Calculated properties

When Cs3RbPd2Se4 (C2) is calculated with PET-OMAD-S+D3(BJ) (machine-learned potential), the formation energy from the elements is -0.9 eV per atom. When full-Heusler AlFe₂Nb (-1% biaxial strain in the (110) plane) is calculated with LDA, the strain energy is 3.864 meV atom⁻¹ and the mean in-plane normal stress in the tension-positive convention is -4.978 GPa. When ordered NaHgTe₀.₇₅Se₀.₂₅ (Cm) is calculated with r²SCAN, the electron band mass is 0.31 m₀. When AuBa₂FeN (P4/mmm) is calculated with SevenNet-0 (machine-learned potential), the isotropic shear modulus μ (Hill approximation) is 13.36 GPa, the E_VRH is 35.21 GPa, the elastic constant C11 is 51.45 GPa, the elastic constant C12 is 21.80 GPa, the elastic constant C13 is 11.16 GPa and the elastic constant C33 is 107.2 GPa. We ran r2SCAN+rVV10 on CdPbSe₂ (R3m) (on the lattice of PbHgSe2) and found that its calculated electronic band gap is 1.4 eV. When LaIBr2 (Cmc21) is calculated with CHGNet 0.3.0+D3(BJ) (machine-learned potential) (remark: doubtful: it relaxed to a cell whose proportions differ from the given one's by over 8%), the lowest zone-center optical phonon frequency (negative if imaginary) is 31.88 cm-1. We ran GGA-PBEsol on CuOSeY (P4/nmm) (at 7.5 GPa) (remark: without LO-TO splitting) and found that its highest optical phonon frequency at Γ is 554 cm-1. We ran optB88-vdW on ordered TiMoS₂.₅Se₁.₅ (P3m1) (+1.12% shear strain between [11-20] and [1-100]) and found that its DOS near EF (about ±0.4 eV) is 0.289 states/eV per atom.